{"compound": "Cd3S2Te", "space_group": "P-3m1", "method": "PET-MAD-S 1.6 (machine-learned potential)", "volume [A^3/atom]": 22.6}